Calculated properties

Formula, Space group, Case, Theory, Result
Ca12 O32 V7 W1, "P1, no. 1", -, PBE0, cell volume per atom 12.9 Å^3/atom
In1 O9 Ta3, "P21/m, no. 11", substitutional Mo impurity at the Ta site (Mo(Ta)), the study of a defect in HSE06 (in r2SCAN's lattice), E_C − E_D (HSE06) 1.54 eV; HSE06 defect acceptor level above the VBM 3.56 eV; HSE06 depth of the defect's deepest level from the nearer band edge 1.54 eV
In3 Sc1 Zr12, "P4/mmm, no. 123", "neutral Sc-site vacancy (V(Sc)), Sc-rich limit", DFT (r2SCAN), defect formation enthalpy ΔH_f 2.50 eV
Pr1 Rh1 Si2(150) surface, "Cmcm, no. 63", -, DFT (r2SCAN), E_surf 1.34 J/m²